First-principles data

compound	space group	case	functional	remark	substitution energy [eV]
1T-SnSe2	P-3m1	Ca substituting for Sn, 1 in 9	TM	doubtful: it includes the strain energy of another functional's geometry	-0.46
NbW4Zr	No. 216	Sc atom occupying a Zr lattice site (Sc_Zr), 1 out of 4	SCAN	doubtful: it includes the strain energy of another functional's geometry	0.12
chalcopyrite zinc germanium arsenide	-	Be atom occupying a Zn lattice site (Be_Zn), 1 out of 8	r²SCAN	doubtful	0.10
As4Hf2Pd4Ti	No. 6	Si atom occupying an As lattice site (Si_As) (next to 2 Hf, 4 Pd and 1 Ti), 1 out of 16	PET-OMAD-S+D3(BJ) (machine-learned potential)	-	0.25
Hf2Mn3Ga	R-3m	Zr substituting for Hf, 1 in 8	HSE	-	0.03
AlMn2	No. 139	Re atom occupying a Mn lattice site (Re_Mn), 1 out of 18	r2SCAN+rVV10	-	-0.09
CdI2-type silicon disulfide	-	Se atom occupying a S lattice site (Se_S), 1 out of 36	PET-MAD-S 1.6+D3(BJ) (machine-learned potential)	-	0.58
Ge2P2Sr	No. 166	S atom occupying a P lattice site (S_P), 1 out of 14	r²SCAN	doubtful: it includes the strain energy of another functional's geometry	-0.28
HgPb2Sr4	No. 166	Sc atom occupying a Sr lattice site (Sc_Sr) (7-fold site), 1 out of 16	GGA-PBEsol	-	1.14
Se4V5	No. 87	Rh atom occupying a vanadium lattice site (Rh_V) (12-fold site), 1 out of 15	GGA-PBEsol	doubtful: it relaxed to a cell whose proportions differ from the given one's by over 8%	1.12
O4SbSc	No. 15	Se atom occupying an O lattice site (Se_O) (next to 2 Sb and 1 Sc), 1 out of 16	r²SCAN	-	4.93
GeHf2	No. 140	Ir atom occupying a Hf lattice site (Ir_Hf), 1 out of 16	GGA-PBEsol	-	1.16